Simulation summary

Sr5SSe4 (I4/mmm, no. 139) was studied in DFT-PBEsol, where its elastic stiffness constant C13 equals 15.41 GPa, its elastic stiffness constant C33 equals 109.6 GPa, its elastic stiffness constant C44 equals 22.23 GPa, its Poisson's ratio νH in the Hill approximation equals 0.234, its longitudinal acoustic velocity (polycrystalline average) equals 4.404 km/s and its transverse elastic wave velocity in the polycrystal equals 2.594 km/s. Within DFT-PBEsol, Mg3Zn3S5Se (P3m1, no. 156) is found to have an elastic stiffness constant C13 of 41.98 GPa, an elastic stiffness constant C33 of 111.1 GPa, an elastic stiffness constant C44 of 18.03 GPa, a Poisson's ratio νH in the Hill approximation of 0.342, a longitudinal acoustic velocity (polycrystalline average) of 5.365 km/s and a transverse elastic wave velocity in the polycrystal of 2.630 km/s. Within DFT-PBEsol, CsGaPH (P3m1, no. 156) is found to have an elastic stiffness constant C13 of 20.76 GPa, an elastic stiffness constant C33 of 49.37 GPa, an elastic stiffness constant C44 of 27.16 GPa, a Poisson's ratio νH in the Hill approximation of 0.232, a longitudinal acoustic velocity (polycrystalline average) of 4.053 km/s and a transverse elastic wave velocity in the polycrystal of 2.393 km/s. HfSn2S5Se (P3m1, no. 156) was studied in rVV10, where its elastic stiffness constant C13 equals 14.60 GPa, its elastic stiffness constant C33 equals 35.88 GPa, its elastic stiffness constant C44 equals 9.90 GPa and its Poisson's ratio νH in the Hill approximation equals 0.254. Within DFT-PBEsol, Ca2CoPt3 (R-3m, no. 166) (remark: not the ground state) is found to have an elastic stiffness constant C13 of 77.52 GPa, an elastic stiffness constant C33 of 230.4 GPa, an elastic stiffness constant C44 of 45.95 GPa, a maximum site-projected spin moment of 1.353 μB, a Poisson's ratio νH in the Hill approximation of 0.293 and a longitudinal acoustic velocity (polycrystalline average) of 4.282 km/s. Ca3Al (P-6m2, no. 187) was studied in BEEF-vdW, where its elastic stiffness constant C13 equals 9.70 GPa, its elastic stiffness constant C33 equals 53.60 GPa, its elastic stiffness constant C44 equals 7.08 GPa and its Poisson's ratio νH in the Hill approximation equals 0.369. NaLaGeO4 (P4/nmm, no. 129) was studied in DFT-PBEsol, where its elastic stiffness constant C13 equals 83.60 GPa, its elastic stiffness constant C33 equals 183.8 GPa, its elastic stiffness constant C44 equals 56.58 GPa, its Poisson's ratio νH in the Hill approximation equals 0.290, its longitudinal acoustic velocity (polycrystalline average) equals 6.112 km/s and its transverse elastic wave velocity in the polycrystal equals 3.321 km/s. Within DFT-PBEsol, BeZnGe2N4 (I-4) is found to have an elastic stiffness constant C13 of 144.7 GPa, an elastic stiffness constant C33 of 300.1 GPa, an elastic stiffness constant C44 of 164.5 GPa, a Poisson's ratio νH in the Hill approximation of 0.243, a longitudinal acoustic velocity (polycrystalline average) of 7.886 km/s and a transverse elastic wave velocity in the polycrystal of 4.592 km/s. Within DFT-PBEsol, Li4PbSb2 (R-3m) is found to have an elastic stiffness constant C13 of 22.14 GPa, an elastic stiffness constant C33 of 56.37 GPa, an elastic stiffness constant C44 of 18.46 GPa, a Poisson's ratio νH in the Hill approximation of 0.235, a longitudinal acoustic velocity (polycrystalline average) of 3.514 km/s and a transverse elastic wave velocity in the polycrystal of 2.068 km/s. Within DFT-PBEsol, Ga4B3P7 (R3m) is found to have an elastic stiffness constant C13 of 50.01 GPa, an elastic stiffness constant C33 of 263.3 GPa, an elastic stiffness constant C44 of 65.94 GPa, a Poisson's ratio νH in the Hill approximation of 0.222, an empirical Vickers hardness estimate of 10.99 GPa and a longitudinal acoustic velocity (polycrystalline average) of 7.272 km/s. HfTiAg2 (P4mm, no. 99) was studied in DFT-PBEsol, where its elastic stiffness constant C13 equals 112.9 GPa, its elastic stiffness constant C33 equals 166.8 GPa, its elastic stiffness constant C44 equals 87.79 GPa, its Poisson's ratio νH in the Hill approximation equals 0.311, its longitudinal acoustic velocity (polycrystalline average) equals 4.475 km/s and its transverse elastic wave velocity in the polycrystal equals 2.345 km/s. Within DFT-PBEsol, ZnAlPS (R3m, no. 160) is found to have an elastic stiffness constant C13 of 45.94 GPa, an elastic stiffness constant C33 of 156.3 GPa, an elastic stiffness constant C44 of 35.75 GPa, a Poisson's ratio νH in the Hill approximation of 0.287, a longitudinal acoustic velocity (polycrystalline average) of 6.455 km/s and a transverse elastic wave velocity in the polycrystal of 3.528 km/s. Within DFT (LDA), CdAt2 (P42/nmc) is found to have an elastic stiffness constant C13 of 13.36 GPa, an elastic stiffness constant C33 of 19.19 GPa, an elastic stiffness constant C44 of 8.26 GPa and a Poisson's ratio νH in the Hill approximation of 0.333. Within DFT-HSE06, ZrZnGa2 (P4/mmm) is found to have an elastic stiffness constant C13 of 60.97 GPa, an elastic stiffness constant C33 of 222.1 GPa, an elastic stiffness constant C44 of 69.00 GPa, a Poisson's ratio νH in the Hill approximation of 0.225, a longitudinal acoustic velocity (polycrystalline average) of 5.296 km/s and a transverse elastic wave velocity in the polycrystal of 3.155 km/s. Within DFT-HSE06, NiCuAl2 (P-6m2) is found to have an elastic stiffness constant C13 of 86.25 GPa, an elastic stiffness constant C33 of 267.2 GPa, an elastic stiffness constant C44 of 79.57 GPa, a Poisson's ratio νH in the Hill approximation of 0.280, a longitudinal acoustic velocity (polycrystalline average) of 6.174 km/s and a transverse elastic wave velocity in the polycrystal of 3.410 km/s. AuInS2 (P42/m, no. 84) was studied in DFT-PBEsol, where its elastic stiffness constant C13 equals 5.03 GPa, its elastic stiffness constant C33 equals 58.58 GPa, its elastic stiffness constant C44 equals 3.00 GPa, its Poisson's ratio νH in the Hill approximation equals 0.261, its longitudinal acoustic velocity (polycrystalline average) equals 1.721 km/s and its transverse elastic wave velocity in the polycrystal equals 0.979 km/s.